{"formula": "Pb₅SSe₂Te₂", "sg": "Cm, #8", "case": "sodium dopant on a lead site (next to 2 S, 1 Se and 3 Te), 1 out of 15", "xc": "HSE06", "calculated energy gap between occupied and unoccupied states [eV]": 0.000}
{"formula": "Mg₅Al₉", "sg": "R3̄m, #166", "case": "neutral magnesium on the aluminum site (site 1 of 3), cell size N_atoms = 56", "xc": "r2SCAN", "mean outward relaxation of the nearest neighbours around the defect [Å]": 0.074, "maximum host-atom displacement [Å]": 0.090}
{"formula": "MoRu₄Co₃", "sg": "Cmm2, #35", "xc": "rev-vdW-DF2", "electronic DOS in a window of about ±0.4 eV centered on the Fermi energy [states/eV per atom]": 1.197, "spin polarisation of the electronic states near the Fermi level [%]": -1.24, "maximum local spin moment [Bohr magnetons]": 0.626}
{"formula": "BeHgGeSe₄", "sg": "I4̄, #82", "case": "antimony dopant on a germanium site, 1 out of 5", "xc": "r2SCAN", "a-axis length [Å]": 5.753, "c [Å]": 10.50, "average bond length at the dopant site (4 nearest neighbors) [Å]": 2.640, "volume change per atom [%]": 2.133}
{"formula": "ordered CdSe₀.₇₅Te₀.₂₅", "sg": "Pc, #7", "case": "antimony dopant on a selenium site (site 1 of 3), 1 out of 12", "xc": "TASK", "maximum local spin moment [Bohr magnetons]": 0.225}
{"formula": "ZrNbW₄", "sg": "F4̄3m, #216", "case": "neutral zirconium vacancy defect, cell size N_atoms = 24", "xc": "r2SCAN", "electronic DOS in a window of about ±0.4 eV centered on the Fermi energy [states/eV per atom]": 0.524}
{"formula": "La₃Pd₄", "sg": "R3̄, #148", "xc": "HSE06", "electronic DOS in a window of about ±0.4 eV centered on the Fermi energy [states/eV per atom]": 0.508}
{"formula": "D022 NbAl₃", "case": "nickel dopant on a niobium site, 1 out of 9", "xc": "rMS-RPBEl", "remark": "doubtful: it includes the strain energy of another functional's geometry", "substitution energy [eV]": 1.52}